Within r²SCAN, V diffusion along the (10-12)[1-210] symmetric tilt grain boundary in hcp Ru (remark: this method missed its lab check) is found to have a relative stability of substitutional V (energy above the lowest-energy V state there) of 0.00 eV, a relative energy of the substitutional V–vacancy pair on Ru sites, referenced to the most stable V state there of 1.55 eV and a relative energy of the V interstitial or interstitialcy, referenced to the most stable V state there of 3.40 eV.